Computed values

We ran r²SCAN+U+rVV10 on monoclinic Mn₃In₂Cl₈ (C2/m) and found that its shear modulus is 5 GPa and its Young's modulus is 14 GPa.
When Hf4GaAlC2 (P-6m2) is calculated with DFT (LDA), the shear modulus is 113 GPa and the Young's modulus is 272 GPa.
We ran r²SCAN+rVV10 on monoclinic ScSbTe₃ (P2₁/m) and found that its shear modulus is 18 GPa and its Young's modulus is 46 GPa.
We ran DFT-PBEsol on tetragonal Sc₂BC₂ (I4/mmm) and found that its shear modulus is 77 GPa and its Young's modulus is 197 GPa.
When HgH10C6O2 (P21/c) is calculated with r²SCAN+rVV10, the shear modulus is 6 GPa and the Young's modulus is 15 GPa.
When cubic Ti₄Hg₂N (Fd3̄m) is calculated with r²SCAN+rVV10, the shear modulus is 55 GPa and the Young's modulus is 146 GPa.
We ran DFT (r2SCAN) on CuCd2InSe4 (I-42m) and found that its shear modulus is 19 GPa and its Young's modulus is 50 GPa.
When orthorhombic La₃BiO₆ (Ibca) is calculated with DFT (r2SCAN), the shear modulus is 35 GPa and the Young's modulus is 95 GPa.
When cubic Ag₂MoO₄ (Fd3̄m) is calculated with r²SCAN+rVV10, the shear modulus is 13 GPa and the Young's modulus is 38 GPa.
We ran DFT (LDA) on monoclinic VPd₁₅B₈ (Cm) and found that its shear modulus is 47 GPa and its Young's modulus is 132 GPa.
When SnGe3 (P-4m2) is calculated with r²SCAN+rVV10, the shear modulus is 42 GPa and the Young's modulus is 104 GPa.
We ran DFT (r2SCAN) on monoclinic ordered Sr₀.₈Ca₀.₂O (C2/m) and found that its shear modulus is 62 GPa and its Young's modulus is 154 GPa.